DFT results

Mo(CO)6 adsorbed on a full inhibitor layer of acetylacetone (enol) (bound by Hacac + NH2* → C5H7O2* + NH3; 3.4 per nm²), less one molecule per cell, on a-Si3N4 with 4.3 NH2/nm² and 4.3 NH/nm² (1.16 nm² cell) was studied in optB88-vdW//r2SCAN+rVV10 (remark: not checked against measurements; one patch of a glass that a learned potential made; the slab has a lower form), where its E_ads of the molecule (negative = bound) equals -0.88 eV.
Within DFT-r2SCAN, a substitutional Cl impurity at the Zr site in Al3Zr (space group Pm-3m, no. 221) (remark: not checked against measurements) is found to have an E_f − E_f,min for Cl sites, Al-rich limit bounded by zero native defect formation energy of 0.00 eV, an E_f − E_f,min for Cl sites, Zr-rich limit bounded by zero native defect formation energy of 0.62 eV and a defect formation energy relative to the lowest-energy Cl site, with chemical potentials halfway between their extremes of 0.00 eV.
the Σ5 (210)[001] symmetric tilt GB in CsCl-type RuAl with Al on Ru sites (0.84 solute atoms per nm²) was studied in LAK + Landauer transport (remark: the same calculation in r2SCAN missed its lab check on pure metals' clean boundaries; may not be converged), where its RA_doped − RA_clean equals 0.43 fΩ m², its area-normalized resistance equals 2.38 fΩ m², its ⟨R⟩, average electron reflection probability equals 76.0 % and its Landauer conductance divided by cross-sectional area equals 0.3193 ×10¹⁵ S/m².
An O atom (neighbours Zn at 2.03 Å (which has 5 O), Zn at 2.09 Å (4 O), In at 2.15 Å (5 O), In at 2.27 Å (5 O); 2.82 Å from the defect) at an O vacancy (charge +1; the missing O was bonded to 3 In and 1 Ga; nearest metals In at 2.1 Å, In at 2.3 Å, Ga at 2.3 Å, In at 2.5 Å and Ga at 3.4 Å) in amorphous InGaZnO4 was studied in LAK on r2SCAN geometries (remark: a learned potential made the glass; it may ionize in a larger cell; this form is never the stable one in HSE06), where its N_s↑ − N_s↓ in the atom's PAW sphere equals 0.006 electrons and its p component of the local spin magnetization in the PAW sphere equals 0.037 electrons.
Within LAK on r2SCAN geometries, an O atom (neighbours Ga at 1.81 Å (which has 3 O), Ga at 1.90 Å (4 O), Zn at 2.09 Å (4 O); 2.7 Å from the defect) at an O vacancy (charge +2; the missing O was bonded to 2 Ga and 1 Zn; nearest metals Ga at 2.3 Å, Zn at 2.7 Å, Ga at 3.2 Å, Ga at 3.4 Å and Zn at 3.5 Å) in amorphous InGaZnO_x (In/Ga/Zn molar ratio 1/3/2) (remark: such values missed their lab check; a learned potential made the glass) is found to have a ¹⁷O C_Q of 4.15 MHz and an asymmetry η_Q of the quadrupole coupling tensor of 0.64.
the gas-phase dissociative ionization e⁻ + Si(NEtMe)(OMe)2 → Si(OMe)2 + NEtMe⁺ (rearranged) + 2 e⁻ was studied in r2SCAN-D4//ωB97X-D3(BJ) (remark: not checked against measurements), where its thermodynamic threshold energy at 0 K equals 7.34 eV.
An O atom (bonded to 4 In; 3.08 Å from the defect) at interstitial H (charge -1; as H on metal; nearest metals In at 1.8 Å, In at 2.2 Å, In at 2.8 Å, In at 3.4 Å and In at 3.5 Å) in a-In2O3 was studied in HSE06 on r2SCAN geometries (remark: such values missed their lab check; a learned potential made the glass; usually not the lowest form at this charge), where its ¹⁷O C_Q equals 1.58 MHz.
HfCl4 adsorbed on a full inhibitor layer of butanethiol (bound by BuSH → C4H9S* + H*; 2.5 per nm²) on bare TiC(100) (1.21 nm² cell) was studied in transition-state theory on rev-vdW-DF2//r2SCAN+rVV10 (remark: not checked against measurements; with estimated vibrations), where its activation energy of non-dissociative desorption at 250 °C (Arrhenius) equals 2.29 eV, its log10 of the rate coefficient for molecular desorption in s⁻¹ at 150 °C equals -9.6, its log10 of the rate coefficient for molecular desorption in s⁻¹ at 250 °C equals -4.4 and its log10 of the rate coefficient for molecular desorption in s⁻¹ at 350 °C equals -0.8.